Calculated properties

Formula & Space group & Method & E$_{f}$ [eV atom⁻¹] \\
\hline
Ag$_{3}$Sc$_{2}$Mg$_{2}$ & R-3m & PET-MAD-S 1.6 (machine-learned potential) & -0.16 \\
AgMgSr$_{2}$ & P4mm & DFT-PBEsol & -0.11 \\